Compound & Space group & Theory & Adsorption energy of the undissociated H₂ molecule with the r²SCAN meta-GGA [eV] \\
\hline
(010)-oriented GeLu surface & Cmcm & r²SCAN & -0.20 \\